Calculated properties

DFT (PBEsol) gives a film with its surfaces parallel to the (001) planes of Ni<sub>4</sub>ZnO<sub>5</sub> (about 7 Å thick ({110} on the underlying cubic axes), with Mn for the outermost Ni) a mean nearest-neighbour distance of 2.050 Å, a geometric thickness (center to center of the outermost atoms) of 5.947 Å and a shortest interatomic distance between a substituted site and the remainder of the film of 2.066 Å.
r2SCAN meta-GGA predicts that a (10-10)-oriented ScAuIn surface [P6<sub>3</sub>/mmc] (4.1 Å film) has a mean nearest-neighbour distance of 2.699 Å, a film thickness (nucleus to nucleus) of 2.795 Å and a min. internuclear distance of 2.540 Å.
r2SCAN meta-GGA predicts that a (001)-oriented Y<sub>2</sub>GaTe surface [Cmcm] (6.2 Å film) has a mean nearest-neighbour distance of 2.914 Å, a film thickness (nucleus to nucleus) of 4.514 Å and a min. internuclear distance of 2.664 Å.
r2SCAN meta-GGA predicts that a (100)-oriented Pd<sub>8</sub>Cu<sub>2</sub>In surface [C2/m] (6.6 Å film) has a mean nearest-neighbour distance of 2.598 Å, a film thickness (nucleus to nucleus) of 5.484 Å and a min. internuclear distance of 2.513 Å.
DFT (PBEsol) gives the (001) surface of NbRh [Pmma] (9.6 Å film) a mean nearest-neighbour distance of 2.689 Å, a film thickness (nucleus to nucleus) of 8.672 Å and a min. internuclear distance of 2.650 Å.
r2SCAN meta-GGA predicts that a (0001)-oriented Cu<sub>3</sub>Si surface [P6<sub>3</sub>/mmc] (8.1 Å film) has a mean nearest-neighbour distance of 2.498 Å, a film thickness (nucleus to nucleus) of 6.192 Å and a min. internuclear distance of 2.475 Å.
HSE06+D3 gives a 2D slab of TiS<sub>2</sub> [P6<sub>3</sub>mc] (2 layers) a mean nearest-neighbour distance of 2.407 Å, a geometric thickness (center to center of the outermost atoms) of 8.786 Å and an average layer spacing d<sub>avg</sub> of 5.981 Å.
HSE06 hybrid DFT gives a (010)-oriented CdZn<sub>2</sub>Se<sub>3</sub> surface [Cc] (18.4 Å film) a mean nearest-neighbour distance of 2.476 Å, a film thickness (nucleus to nucleus) of 16.86 Å and a min. internuclear distance of 2.389 Å.
r2SCAN meta-GGA predicts that a (100)-oriented VPd<sub>7</sub> surface [I4/mmm] (7.7 Å film) has a mean nearest-neighbour distance of 2.581 Å, a film thickness (nucleus to nucleus) of 6.091 Å and a min. internuclear distance of 2.424 Å.
r2SCAN meta-GGA predicts that a (110)-oriented PdAg<sub>2</sub>GaF<sub>6</sub> surface [P-1] (6.5 Å film) has a mean nearest-neighbour distance of 2.001 Å, a film thickness (nucleus to nucleus) of 5.692 Å and a min. internuclear distance of 1.826 Å.
r2SCAN meta-GGA gives a (11-20)-oriented ordered Ga<sub>0.75</sub>Al<sub>0.25</sub>P<sub>0.5</sub>Sb<sub>0.5</sub> surface [R3m] (4.1 Å film) a mean nearest-neighbour distance of 2.374 Å, a film thickness (nucleus to nucleus) of 2.970 Å and a min. internuclear distance of 2.285 Å.
DFT (PBEsol) gives a (100)-oriented NiAg<sub>2</sub>Al<sub>4</sub> surface [I4mm] (5.7 Å film) a mean nearest-neighbour distance of 2.557 Å and a min. internuclear distance of 2.389 Å.
r2SCAN meta-GGA predicts that a (10-10)-oriented Ca<sub>3</sub>RhGa<sub>3</sub>Ge<sub>2</sub> surface [P-62m] (11.9 Å film) has a mean nearest-neighbour distance of 2.714 Å, a film thickness (nucleus to nucleus) of 10.98 Å and a min. internuclear distance of 2.633 Å.
r2SCAN meta-GGA predicts that a (101)-oriented Sc<sub>5</sub>Ag<sub>4</sub>Zn surface [P4/mmm] (13.2 Å film) has a mean nearest-neighbour distance of 2.867 Å, a film thickness (nucleus to nucleus) of 12.54 Å and a min. internuclear distance of 2.767 Å.
r2SCAN meta-GGA predicts that a (100)-oriented Y<sub>2</sub>ScAu<sub>2</sub> surface [P4/mbm] (11.9 Å film) has a mean nearest-neighbour distance of 2.909 Å, a film thickness (nucleus to nucleus) of 10.55 Å and a min. internuclear distance of 2.833 Å.
HSE06 hybrid DFT predicts that a (100)-oriented SrLaAgSe<sub>3</sub> surface [P2<sub>1</sub>/m] (22.9 Å film) has a mean nearest-neighbour distance of 2.832 Å, a film thickness (nucleus to nucleus) of 22.40 Å and a min. internuclear distance of 2.634 Å.
r2SCAN meta-GGA predicts that a (11-20)-oriented HgSnBi<sub>2</sub> surface [R-3m] (8.8 Å film) has a mean nearest-neighbour distance of 3.000 Å, a film thickness (nucleus to nucleus) of 7.349 Å and a min. internuclear distance of 2.964 Å.
HSE06 hybrid DFT predicts that the (11-20) surface of CsSnSb [P63mc] (9.0 Å film) has a mean nearest-neighbour distance of 3.165 Å, a film thickness (nucleus to nucleus) of 8.260 Å and a min. internuclear distance of 2.736 Å.
r²SCAN+D3(BJ) predicts that an atomically thin sheet of monoclinic WMo2ReSe8 [Pm] (3 layers thick) has a mean nearest-neighbour distance of 2.515 Å, a geometric thickness (center to center of the outermost atoms) of 16.23 Å and an average layer spacing d<sub>avg</sub> of 6.454 Å.
DFT (PBEsol) predicts that a film with its surfaces parallel to the (110) planes of CaMgAuIn (about 12 Å thick (on the ordered crystal's own axes), with Al for the outermost In) has a mean nearest-neighbour distance of 2.751 Å, a geometric thickness (center to center of the outermost atoms) of 10.87 Å and a shortest interatomic distance between a substituted site and the remainder of the film of 2.522 Å.
r2SCAN meta-GGA predicts that a (110)-oriented Pt<sub>3</sub>Ag<sub>5</sub> surface [P4/mmm] (5.9 Å film) has a mean nearest-neighbour distance of 2.776 Å, a film thickness (nucleus to nucleus) of 4.134 Å and a min. internuclear distance of 2.645 Å.
DFT (PBEsol) gives a (10-10)-oriented W<sub>2</sub>Fe<sub>3</sub>Si surface [P6<sub>3</sub>/mmc] (12.2 Å film) a mean nearest-neighbour distance of 2.413 Å, a film thickness (nucleus to nucleus) of 11.07 Å and a min. internuclear distance of 2.205 Å.
DFT (PBEsol) gives a film with its surfaces parallel to the (001) planes of BaY<sub>3</sub>Ru (about 13 Å thick (on the ordered crystal's own axes), with Ca for the outermost Ba) a mean nearest-neighbour distance of 2.881 Å, a geometric thickness (center to center of the outermost atoms) of 10.72 Å and a shortest interatomic distance between a substituted site and the remainder of the film of 3.674 Å.
r2SCAN meta-GGA gives a (100)-oriented Mg<sub>4</sub>RhCu surface [I422] (6.3 Å film) a mean nearest-neighbour distance of 2.598 Å, a film thickness (nucleus to nucleus) of 5.173 Å and a min. internuclear distance of 2.577 Å.